Calculated properties

monoclinic CMn2 in C2/m, UUDD spin arrangement by PBEsol+SOC => computed E_gap 0.00 eV
orthorhombic ordered Cd0.2Hg0.2Zn0.6Se in Imm2 by PBEsol => electron effective mass m* 0.05 m0